Simulation summary

formula & space group & theory & DOS near EF (about ±0.2 eV) [states/eV per atom] \\
\hline
CaHgGe & P63/mmc & MS1 & 0.166 \\